r2SCAN meta-GGA run on InNbO4 (space group P2/c) finished: bulk modulus = 182 GPa; vs experiment: bulk modulus 179 GPa (wolframite)
PET-OMAD-S (machine-learned potential) run on P3Sc4Se (space group Pm-3m, no. 221) finished: bulk modulus = 93 GPa
rVV10 run on Bi2Se6Sr3 (space group R-3m, no. 166) finished: bulk modulus = 41 GPa
GGA-PBEsol run on NaIrSe2 (space group P-3m1) finished: bulk modulus = 64 GPa